Computed values

## TiRbCsCl6 (F-43m, #216)
LDA results
remark: without LO-TO splitting
ω_max(Γ): 341 cm-1

## Mo2S2SeTe (P3m1, #156)
PBE+D3(BJ) results
remark: without LO-TO splitting
ω_max(Γ): 444 cm-1

## Cd2HgTe3 (P3m1, #156)
PBE+D3 results
remark: without LO-TO splitting
ω_max(Γ): 154 cm-1

## Pb5AgLa (P4/mmm, #123)
PET-OMAD-S (machine-learned potential) results
remark: without LO-TO splitting
ω_max(Γ): 108 cm-1